DFT results

Formula; Space group; System; experiment; Method; Remark; EA [eV]
MgSnO2; Pmm2; sheet, 2 layers; -; DFT-LDA; doubtful; 2.53
Na3ScBr6 (sodium scandium bromide); P-31c; (0001) face, 19.4 Å thin film; -; DFT (PBEsol); -; 4.37
SrBi2O4; R-3m; sheet, 2 layers; -; HSE06+D3; -; 1.63
hexagonal gadolinium(III) oxide; -; (0001) face, 11.7 Å thin film; Gd2O3 (Ia-3): electron affinity 2.5 eV; DFT (PBEsol); -; 2.86
Al5PAsSb3; Imm2; (010) surface, 8.4 Å film; -; HSE06 hybrid DFT; -; 4.04
CdHfF6; -; (001) film, about 8 Å thick, with H for the outermost F; -; DFT (PBEsol); -; 4.45
Sr2UCu2S5; C2/m; (010) surface, 5.9 Å film; -; HSE06 hybrid DFT; doubtful; 3.49
Pb2SeTe; I41/amd; (100) surface, 6.3 Å film; -; BLYP; -; 2.95
BaSn2Te3 (barium tin telluride); P-3m1; (10-10) face, 15.9 Å thin film; -; optB88-vdW; -; 3.94
Pt3Se4Te2; -; 2D slab; -; DFT (PBEsol); doubtful; 3.97
SiSbSe3; -; 2D slab; -; DFT-LDA; -; 4.42
GeSbTe; Pnna; 2D slab, 1L nanosheet; -; rev-vdW-DF2; -; 3.95
BaMgBiH (barium magnesium bismuth hydride); P3m1; (11-20) face, 4.8 Å thin film; -; HISS; -; 2.44
Mn2Ag2AlS6 (manganese silver aluminum sulfide); C2/m; (010) face, 10.1 Å thin film; -; HSEsol; doubtful; 5.35
WSTe; -; 2D slab; -; DFT (PBEsol); -; 3.71
InGa2BAs4; Cm; (010) surface, 5.9 Å film; -; DFT (PBEsol); -; 4.99
MgAg2GeO4; I-4; (100) face, 5.0 Å thin film; -; HSE12s; -; 3.95
In2Ga3P4As; Imm2; (100) face, 8.0 Å thin film; -; MS0; -; 3.95
vacancy-ordered double perovskite cesium hexabromotellurate; -; (111) face, 18.8 Å thin film; -; HSE06 hybrid DFT; -; 3.49
InAl3As4; P3m1; (11-20) surface, 4.1 Å film; -; DFT (PBEsol); -; 3.75
CsLi2Sb (cesium lithium antimonide); Pmmn; (100) face, 9.5 Å thin film; -; HISS+SOC; -; 1.95
Ga3Al3Sb2PAs3; Cm; (010) face, 6.1 Å thin film; -; DFT (PBEsol); -; 4.96
Ca2PbBr6; -; sheet; -; DFT (PBEsol); -; 3.41
Bi5SbS3Te6; -; V_S^0 (site 2 of 3) in a sheet, 30 atoms per supercell; -; HSE06 hybrid DFT; doubtful: the cells may differ in a second way, such as a distortion that only some of them made, so their differences needn't come from the stated change; 4.10
AsSe2; C2/m; 2D slab, layer count 2; -; DFT-LDA; -; 4.32
Cs2ScCoBr6 (cesium scandium cobalt bromide); P-3m1; (10-10) face, 13.1 Å thin film; -; r2SCAN meta-GGA; -; 2.35
Ca2PbI6 (calcium lead iodide); P-31m; 2D slab, layer count 2; -; rVV10; -; 3.23
Sb6STe8; -; neutral Te vacancy (site 2 of 3) in a sheet, 30-atom cell; -; r2SCAN meta-GGA; doubtful; 4.35
ordered CdS0.2Se0.8; I-4m2; (100) face, 8.5 Å thin film; -; r2SCAN meta-GGA; -; 4.20
ZrS2IBr; P-1; 2D slab, 1L nanosheet; -; HSE06+D3; -; 4.29
At; Cmce; sheet, 4 layers; -; vdW-DF-cx; -; 4.88
14H-lead diiodide; -; 2D slab, layer count 3; -; rVV10; -; 4.14